{"formula": "Mo (110), bare", "case": "bis(cyclopentadienyl)dihydridomolybdenum adsorbed on a full inhibitor layer of bis(dimethylamino)dimethylsilane (bound by SiMe2(NMe2)2 → SiC6H17N2* + ½ H2; 2.0 per nm²), less one molecule per cell,, 1.54 nm² slab cell, gas phase at 10 Pa", "xc": "transition-state theory on optB88-vdW//r²SCAN+rVV10", "remark": "not checked against measurements; with estimated vibrations", "log₁₀ of the equilibrium fractional surface coverage of the undissociated molecule at 250 °C, reactions excluded": 0.0}
{"formula": "NH2/NH-terminated β-Si3N4(0001) with 6.0 NH2 nm⁻² and 6.0 NH nm⁻²", "case": "C atom (in C4H12NSi; bonded to 2 H, N and C; one of 2 alike) of the adsorbed product of the step N-H* + SiH2(NEt2)2 → N-SiH2(NEt2)* + HNEt2, adsorbate coverage of 0.67 per nm²", "xc": "HSE06 ΔSCF on r²SCAN+rVV10 geometries", "remark": "not checked against measurements; the product may have lower forms", "core-level C 1s binding-energy shift (relative to C bonded to 2 H, N and C in gaseous SiH2(NEt2)2) [eV]": -1.23}
{"formula": "gas-phase reaction ZnMe(OH) → Zn(OH) + Me", "xc": "a collision-limit estimate on r²SCAN-D4//PBE0-D3(BJ)", "remark": "not checked against measurements", "log10 of the upper-bound first-order rate constant (s⁻¹) in the high-pressure limit at 200 °C": -15.5, "log10 of the upper-bound first-order rate constant (s⁻¹) in the high-pressure limit at 300 °C": -9.7, "log10 of the upper-bound first-order rate constant (s⁻¹) in the high-pressure limit at 400 °C": -5.7}
{"formula": "amorphous HfO2 with 6.7 OH per nm²", "case": "reaction O-H* + Hf(NMe2)4 → O-Hf(NMe2)3* + HNMe2 (Hf(NMe2)4 = tetrakis(dimethylamido)hafnium) at a full inhibitor layer of chlorotrimethylsilane (bound by SiMe3Cl + H* → SiC3H9* + HCl; 2.5 per nm²), less one molecule per cell,, 1.19 nm² cell", "xc": "ωB97M-V//r²SCAN+rVV10", "remark": "not checked against measurements; from a constrained structure, not a true saddle; one patch of a glass that a learned potential made", "apparent barrier (transition state vs. separated reactants) [eV]": -1.37, "ETS(inhibited) − ETS(uninhibited), each at its best site [eV]": 0.76}